Calculated properties

amorphous Al2O3 with 7.2 OH per nm², Si atom (bonded to 3 O and C) of intact adsorbed SiPh(OMe)3, coverage 0.45 per nm²; r2SCAN ΔSCF on r2SCAN+rVV10 geometries (remark: not checked against measurements; one small patch, and a learned potential made the glass; the surface is metastable, as it has a lower form); Si 2p3/2 XPS binding-energy shift relative to Si bonded to 3 O and C in gas-phase PTMS (phenyltrimethoxysilane) 0.71 eV; initial-state part of the Si 2p3/2 shift (relative to Si bonded to 3 O and C in gaseous SiPh(OMe)3) 1.44 eV; final-state (screening) part of the Si 2p3/2 shift (relative to Si bonded to 3 O and C in gaseous SiPh(OMe)3) -0.73 eV
3C-carborundum, Ir$_{\mathrm{Si}}$ center, net spin 0 μB at charge +1 and 1 μB at charge 0; HISS; mass-weighted lattice relaxation ΔQ between the +1 and 0 charge states 0.72 amu^½ Å; maximum atomic displacement between charge states +1 and 0 0.06 Å
amorphous In-Zn-O with In:Zn = 1:2, O atom (neighbours Zn at 1.96 Å (which has 4 O), Zn at 2.01 Å (4 O), In at 2.12 Å (5 O), Zn at 2.28 Å (4 O)), defect-free, quenched sample 6, 1 eV broadening, energy scale calibrated to ZnO's measured peak; r2SCAN with half a core hole (remark: not checked against measurements; a learned potential made the glass); O K-edge XANES peak cross-section (only peak) 1.39 Mb
hexagonal La2O3 [P-3m1], Hf on La's site next to a vacancy of O, charge -2, spin 3/2, on the O site with 4 La at a mean 2.39 Å, about C3v symmetry; DD-PBE0 on HSE06 geometries (remark: the ground state is unsure); total hafnium spin population 0.23 electrons; total lanthanum spin population 1.82 electrons; total oxygen spin population 0.95 electrons
In-Ga-Zn oxide (amorphous, 1:2:1 metal atomic ratio), Ga atom (bonded to 5 O and 1 H; to 5 O without the defect; 2.11 Å from the defect) at an O vacancy with one H 3.9 Å away (charge -1; as H on metal; the missing O was bonded to 1 In and 2 Ga; the metals nearest to the vacant site are In at 1.4 Å, Ga at 1.7 Å, Zn at 2.2 Å, Ga at 2.8 Å and Zn at 3.6 Å); HSE06 on r2SCAN geometries (remark: such values missed their lab check; a learned potential made the glass; metals trap two of the electrons, and in HSE06 such forms are almost never as stable as charge +1); ⁷¹Ga QCC (C_Q) 21.0 MHz
H-transfer step NH$_3$(ad) + hfac(ad) → NH$_2$(ad) + hfacH(ad) on the (100) facet of Ir, Hhfac: hexafluoroacetylacetone (enol), hfac: hexafluoroacetylacetonate; harmonic transition-state theory on r2SCAN+rVV10//rev-vdW-DF2 (remark: the same calculation in rev-vdW-DF2 missed its lab check on barriers); log10 of the reverse reaction rate per site in s⁻¹ at unit coverages and 300 °C 3.5
gas-phase ligand substitution of IrCl(CO)$_3$ with SiH$_3$N(CH$_3$)$_2$, giving Ir(N(CH$_3$)$_2$)(CO)$_3$ and releasing SiH$_3$Cl; ωB97X-D3(BJ); reacting Ir-Cl bond length in reactant 1 2.33 Å; Mayer bond order (MBO) of the reactive Ir–Cl bond in the first reactant 0.75; Hirshfeld stockholder charge of the first reactant's iridium atom 0.00 e; second reactant's reacting Si–N bond length 1.72 Å; Mayer bond order of the second reactant's reacting silicon–nitrogen bond 1.11; Si Hirshfeld charge (reactant 2) 0.34 e
hafnium zirconate [#7], Al$_{\mathrm{Hf}}$–W$_{\mathrm{Hf}}$ center, polar orthorhombic phase, Hf and Zr in alternate (001) planes, charge -1, spin 1, about C1 symmetry, nucleus: Zr with 7 O at 2.09 to 2.29 Å, 3.38 Å from the atom with the most spin; PBEsol on HSE06 geometries (remark: not checked against measurements); C$_Q$(⁹¹Zr) 30.0 MHz
cluster of 4 palladium atoms on the otherwise adsorbate-free (110) face of rutile TiO$_2$, unreacted with the surface; r2SCAN+rVV10 (remark: this method missed its lab check; depends on the slab's thickness); energy of the heaped or upright form relative to the flat-lying form 0.06 eV
In-Ga-Zn oxide (amorphous, 1:3:6 metal atomic ratio), O atom (bonded to 2 Ga and 1 Zn; to 2 Ga and 2 Zn without the defect; 3.24 Å from the defect) at an O vacancy (charge 0; the missing O was bonded to 1 Ga and 3 Zn; nearest metals Zn at 1.7 Å, Zn at 1.7 Å, Zn at 1.9 Å, Ga at 2.1 Å and Ga at 3.3 Å); r2SCAN (remark: not checked against measurements; a learned potential made the glass; with the core hole its sign may differ); initial-state O 1s core-level binding energy shift relative to the O average in the defect-free film -0.02 eV; initial-state O 1s core-level binding energy shift relative to the same atom in the defect-free structure -0.06 eV
homogeneous gas-phase protolytic reaction between W(CH$_3$)$_6$ and HCl producing W(CH$_3$)$_5$Cl and CH$_4$; ωB97X-D3(BJ); ΔS$_{rxn}$ at 298 K and 1 bar -3.5 J/(mol K); zero-point vibrational energy contribution to the heat of reaction 11.2 kJ/mol
CH$_3$CH(CH$_3$)OH/Rh(111) with 1.9 EtCp nm⁻² preadsorbed, 1.57 nm² cell; rev-vdW-DF2 (remark: this method missed its lab check on clean surfaces; the clean surface's cell may differ in width; it binds differently on the clean surface); E$_{ads}$ − E$_{ads}$(clean surface), positive if weaker 0.14 eV
In-Ga-Zn oxide (amorphous, 1:3:2 metal atomic ratio), O atom (bonded to 3 Ga; 3.49 Å from the defect) at interstitial H (charge +1; as a hydroxyl; nearest metals Ga at 2.3 Å, Zn at 2.4 Å, Zn at 2.4 Å, Ga at 2.7 Å and Zn at 2.7 Å); r2SCAN (remark: such values missed their lab check; a learned potential made the glass); nuclear quadrupole coupling constant C_Q of ¹⁷O 5.73 MHz; EFG tensor asymmetry 0.40
cubic indium monophosphide [#216], Ti_In at the P core of the 30° Shockley partial dislocation, Burgers vector 1/6⟨112⟩, line along ⟨110⟩, glide plane (111), core structure: glide set, with its core atoms paired along the line, one defect per 16.7 Å of line; HSE06 on r2SCAN geometries (remark: the same calculation in r2SCAN missed its lab check in Si); segregation energy to the dislocation for charge state 0, sign chosen so that positive means attraction 0.19 eV; segregation energy to the dislocation for charge state +1, sign chosen so that positive means attraction 0.16 eV
hydroxylated rutile SnO2(110), with 4.7 terminal OH and 4.7 bridging OH per nm², reaction OH* + AcOH → OAc* + H2O (surface group's replacement), 1.29 nm² cell; r2SCAN+rVV10 (remark: sensitive to the slab's thickness); d(H–O) at the TS (bond formed) 1.16 Å; d(Sn–O) at the TS (bond formed) 2.42 Å; TS bond length of the O–H bond that is cleaved 1.25 Å; TS bond length of the Sn–O bond that is cleaved 2.30 Å; lower bound on the TS imaginary frequency 274 1/cm
amorphous In-Zn oxide (In:Zn = 5:1), O atom (bonded to 4 In at 2.10 to 2.33 Å), defect-free, quenched sample 6; r2SCAN with semicore states (remark: such values missed their lab check; a learned potential made the glass); nuclear quadrupole coupling constant C_Q of ¹⁷O 3.31 MHz
oxidation by aqueous HO$_2$⁻ of the Ge–Ge bond in germanium modeled as a Ge(OH)$_2$F–GeH$_3$ cluster, 3 further explicit waters, etchant at 1 mol/L, multistep oxidation; LC-ωPBE-D3(BJ)/SMD//B3LYP-D4 (remark: this method missed its lab check; ωB97M-V's barriers for Ge and SiGe are far above those from measured etch rates); Δ‡G at 25 °C (greatest increase from the reactants or any preceding local minimum) 104.0 kJ/mol; log10 of the pseudo-first-order Eyring rate constant per bond in s⁻¹ at 25 °C and 1 mol/L etchant -5.4
a-HfO$_2$/1L-MoS$_2$ heterostructure, Hf atom (bonded to 5 O at 1.95 to 2.31 Å and 1 S at 2.52 Å; 2.3 Å from the defect's centre; 2.2 Å into the amorphous HfO2 from the interface) at an O vacancy (charge 0; 1.1 Å into the amorphous HfO2 from the interface) in a stack; HSE06 ΔSCF on HSE06+D3(BJ) geometries (remark: atoms' shifts narrowly missed their lab check; one small model of the interface; includes a wider rearrangement of the stack; atoms move off their sites; the frozen core made Hf's shifts 21% too large in test molecules); Hf 4f core-level shift (CLS) referenced to the same atom in the defect-free cell 0.10 eV
reaction MoO2(acac)2* → MoO2(CH3C(O)CHC(CH2)O)(acac)* + H* on Mo(321) precovered with 7.8 O per nm², 1.67 nm² cell, acac: acetylacetonate; optB88-vdW//rev-vdW-DF2 (remark: the same calculation in rev-vdW-DF2 missed its lab check on clean surfaces' barriers); E$_{TS}$ − E$_{IS}$, with the adsorbed reactant as initial state 0.72 eV; transition-state energy relative to the gas-phase reactant -3.13 eV
dissociation of adsorbed HCOOH to adsorbed HCO and OH on the Ru(0001) surface with CH$_2$CHCH$_2$ preadsorbed at a coverage of 2.9 nm⁻², 1.02 nm² cell; optB88-vdW//rev-vdW-DF2 (remark: the same calculation in rev-vdW-DF2 missed its lab check on clean surfaces' barriers; an adsorbed state may be short-lived); reverse activation barrier from the separately adsorbed products 0.55 eV
α-cristobalite SiO$_2$(101) terminated by 4.9 non-geminal single silanol groups per nm², reaction O-SiMe2(OMe)* + O3 → O-SiMe(OMe)(OOOMe)* (oxidant's insertion; following O-H* + SiMe2(OMe)2 → O-SiMe2(OMe)* + MeOH; the grafted Si is bonded to one O of the surface), 1.63 nm² cell; transition-state theory on r2SCAN+rVV10 (remark: not checked against measurements; a lower path may exist; one determinant describes ozone poorly); base-10 logarithm of the rate constant (s⁻¹) at 300 °C, with the adsorbed state as the initial state 3.4; base-10 logarithm of the rate constant (s⁻¹) at 400 °C, with the adsorbed state as the initial state 4.7
amorphous Ga-Zn-O with Ga:Zn = 1:2, Zn atom (bonded to 4 O; 3.22 Å from the defect) at an O vacancy holding one H (charge +1; as H on metal; the missing O was bonded to 1 Ga and 3 Zn; nearest metals Zn at 1.8 Å, Zn at 1.9 Å, Zn at 2.8 Å, Ga at 3.0 Å and Zn at 3.2 Å); r2SCAN (remark: not checked against measurements; a learned potential made the glass; includes a lasting rearrangement of the glass; without the cell's charged background, about 0.2 eV higher per unit of positive charge; with the core hole its sign may differ); initial-state Zn 1s core-level binding energy shift relative to the Zn average in the defect-free film -0.15 eV; initial-state Zn 1s core-level binding energy shift relative to the same atom in the defect-free structure -0.03 eV
SiH2Cl adsorbed on Si-terminated IrSi(011) (axes b < a < c) precovered with 8.9 Cl per nm², 1.57 nm² cell; RPBE//rev-vdW-DF2 (remark: the same calculation in rev-vdW-DF2 missed its lab check on clean surfaces; the layer rearranges into a higher form than its reference, and a lower one may exist); reaction energy to form it from the gases SiH$_4$, HCl and H$_2$ -0.03 eV; E$_{ads}$ − E$_{ads}$(clean surface), positive if weaker 1.61 eV
Te on Se's site in free-standing monolayer WSSe (Janus 2H); r2SCAN+rVV10; ground-state charge for electron chemical potential at midgap 0.00 e
β-Si3N4(0001) with 6.0 OH and 6.0 NH per nm², etch step (*N)2(*NH)Si(OH) + HF(g) + NH3(g) → (*N)2(*NH)SiF + H2O(g) + NH3(g) (HF replacing OH, with NH3 as the proton's relay), 1.50 nm² cell; HSE06-D3(BJ)//r2SCAN+rVV10 with a CCSD(T) cluster correction (remark: r2SCAN+rVV10 missed its lab check on barriers; a higher saddle may lie on the way; a lower path may exist; the saddle covers only a later part of the step; the saddle covers only part of the step; the surface is metastable, as it has a lower form); backward activation energy E$_a$,b (adsorbed products as reference) 1.51 eV
In-Ga-Zn oxide (amorphous, 2:1:3 metal atomic ratio), O atom (bonded to 2 In, 1 Ga and 1 Zn; 2.82 Å from the defect) at an O vacancy (charge 0; the missing O was bonded to 2 In and 1 Zn; nearest metals In at 1.7 Å, In at 2.2 Å, Zn at 2.4 Å, In at 3.0 Å and In at 3.1 Å); r2SCAN (remark: such values missed their lab check; a learned potential made the glass; the sign means little, as η is near 1); nuclear quadrupole coupling constant C_Q of ¹⁷O 2.85 MHz; EFG tensor asymmetry 0.93
bilayer of GaSe-type Ga2SeTe (Te-Ga-Ga-Se from the bottom) on ZrSe2 midway between AbC AccA and AbC BaaB stacking, sites lettered from the bottom, anions in capitals, strained to a common lattice; rev-vdW-DF2 (remark: not checked against measurements; rough, as the gap is nearly or fully closed); electrostatic potential offset between vacuum plateaus (top minus bottom) 3.6 mV
In-Ga-Zn oxide (amorphous, 4:1:1 metal atomic ratio), O atom (bonded to 3 In and 1 Ga at 1.86 to 2.44 Å), defect-free, quenched sample 7; LAK on r2SCAN geometries (remark: such values missed their lab check; a learned potential made the glass); nuclear quadrupole coupling constant C_Q of ¹⁷O -2.40 MHz
amorphous Ga-Zn-O with Ga:Zn = 2:1, O atom (bonded to 2 Ga and 1 Zn; 2.54 Å from the defect) at interstitial H (charge -1; as H on metal; nearest metals Ga at 1.5 Å, Zn at 2.4 Å, Ga at 2.5 Å, Ga at 2.9 Å and Ga at 3.3 Å); r2SCAN (remark: such values missed their lab check; a learned potential made the glass; usually not the lowest form at this charge); nuclear quadrupole coupling constant C_Q of ¹⁷O 3.45 MHz; EFG tensor asymmetry 0.58
R3m InGaZnO$_4$ with 11.1% of the Ga atoms replaced by P (1.4×10²¹ cm⁻³), crystal with Ga and Zn in separate layers, periodic array of neutral dopants, at the undoped r2SCAN lattice, site symmetry m, no spin-orbit coupling; TASK on r2SCAN geometries (remark: the same calculation in HSE06 missed its lab check; another form is close in energy, and other methods may prefer it); Fermi level position with respect to the valence band edge (E$_F$ − E$_v$) 4.313 eV; optical band gap widening 1.647 eV; optical effective mass of electrons m*$_{opt}$ 0.636 m0; ħω_p 2.43 eV
amorphous Ga-Zn-O with Ga:Zn = 1:5, Zn atom (bonded to 4 O; 3.99 Å from the defect) at an O vacancy holding one H (charge -1; as H on metal; the missing O was bonded to 1 Ga and 3 Zn; nearest metals Zn at 1.6 Å, Zn at 2.2 Å, Zn at 2.2 Å, Ga at 2.3 Å and Zn at 3.3 Å); r2SCAN (remark: such values missed their lab check; a learned potential made the glass; it may ionize in a larger cell; metals trap two of the electrons, and in HSE06 such forms are almost never as stable as charge +1); ⁶⁷Zn quadrupole coupling C_Q (eQV_zz/h) -22.2 MHz; EFG tensor asymmetry 0.69
clean Au(111) single-crystal surface, ordered monolayer of the phosphonic acid C2H7O3P (R-PO(OH)2 → RPO3H* + ½ H2, R = ethyl), 3.92 molecules per nm², 2 per cell; optB88-vdW on rev-vdW-DF2 geometries (remark: this kind of calculation missed its lab check; such changes were mostly too negative; noisy by about 0.05 eV; without the herringbone reconstruction); work function change upon coating -0.68 eV